DFT results

[SevenNet-l3i5 (machine-learned potential)] CoCu5Ni2 (space group I4/mmm): stiffness matrix element C44 = 90.74 GPa, Poisson's ratio (Hill) = 0.347, longitudinal wave velocity of the polycrystalline aggregate = 5.109 km s⁻¹, transverse acoustic velocity v_T in polycrystalline form = 2.470 km s⁻¹, Debye temperature from elastic wave velocities = 367.5 K
[r2SCAN] Bi3Ga4Sb (space group P-43m): mass density = 6.834 g/cm³, nearest-neighbor distance averaged over all atoms = 2.707 Å, unit-cell edge length a = 6.297 Å, ⟨d⟩ from the Sb site to its 4 NNs = 2.687 Å